DFT (LDA) gives a neutral indium vacancy (V_In) (site 4 of 4) in Al1 Ga2 In4 P7 in R3m (42-atom cell) (remark: doubtful) a net spin moment of the cell of 1.069 μB. r2SCAN+rVV10 predicts that vanadium incorporated on the hafnium sublattice in Hf2 Se8 Ti1 Zr1 in P2/m (1 in 6) (remark: doubtful: the moment doesn't fit the electron count, so bands are partly filled on this k-mesh) has a net spin moment of the cell of 1.464 μB and a largest spin moment on one atom of 1.577 μB. rVV10 predicts that iron incorporated on the silver sublattice (Fe_Ag) in Ag1 C1 N1 O1 in Cmcm (1 in 8) has a net spin moment of the cell of 3 μB and a largest spin moment on one atom of 2.703 μB. AM05 predicts that a neutral copper interstitial defect (Cu_i) in Al1 Ca1 F6 In1 in P312 (27-atom cell) has a net spin moment of the cell of 1 μB and a largest spin moment on one atom of 0.327 μB. vdW-DF-cx gives lead incorporated on the titanium sublattice (Pb_Ti) in F5 Sr1 Ti1 in C2/c (1 in 4) a net spin moment of the cell of 2 μB and a largest spin moment on one atom of 0.884 μB. r2SCAN+rVV10 gives tin incorporated on the bismuth sublattice (Sn_Bi) (3-fold site) in Bi2 O1 S2 in Cmc21 (1 in 12) a net spin moment of the cell of 1 μB and a largest spin moment on one atom of 0.129 μB. DFT (r2SCAN) gives Cl substituting for O in Sr4IrO6 in R-3c (8.33% Cl) a net spin moment of the cell of 1 μB and a largest spin moment on one atom of 0.505 μB. DFT-PBEsol predicts that tantalum incorporated on the hafnium sublattice (Ta_Hf) in Ag1 Hf1 S4 Y1 in Imma (12.5% Ta) (remark: doubtful) has a net spin moment of the cell of 0.116 μB and a largest spin moment on one atom of 0.041 μB. DFT (r2SCAN) gives cobalt incorporated on the manganese sublattice (Co_Mn) (site 2 of 2) in α-MnMoO4 (1 in 4) (remark: not the ground state) a net spin moment of the cell of 18 μB and a largest spin moment on one atom of 4.250 μB. DFT-PBEsol gives a neutral indium vacancy (V_In) in Al3 In1 P4 in Pc (32-atom cell) (remark: doubtful: the cell, or its vacuum, may be too small for this result) a net spin moment of the cell of 1 μB and a largest spin moment on one atom of 0.266 μB. DFT (r2SCAN) gives Cr substituting for Ti in rhombohedral BaTiO3 in R3m (7.14% Cr) a net spin moment of the cell of 2 μB and a largest spin moment on one atom of 1.794 μB. DFT (r2SCAN) gives Sb substituting for Se (site 5 of 6) in Rb2ZnP2Se6 in P-1 (1 in 24) a net spin moment of the cell of 1 μB and a largest spin moment on one atom of 0.308 μB. DFT (LDA) predicts that molybdenum incorporated on the germanium sublattice (Mo_Ge) in tetragonal Cu2CdGeSe4 (1 in 5) has a net spin moment of the cell of 1.926 μB and a largest spin moment on one atom of 1.378 μB. DFT-PBEsol gives a neutral platinum vacancy (V_Pt) in Ba3 O4 Pt1 in I4/mmm (32-atom cell) (remark: doubtful) a net spin moment of the cell of 0.155 μB and a largest spin moment on one atom of 0.055 μB. DFT-PBEsol gives In substituting for Mo (site 1 of 2) in beta-MgMoO4 in C2/m (1 in 4) a net spin moment of the cell of 2.999 μB. r2SCAN+D3(BJ) predicts that arsenic incorporated on the selenium sublattice (As_Se) (next to 2 Pt and 1 Zr) in Hf1 Pt1 Se8 Zr2 in P2/m (1 in 16) has a net spin moment of the cell of 0.926 μB and a largest spin moment on one atom of 0.245 μB.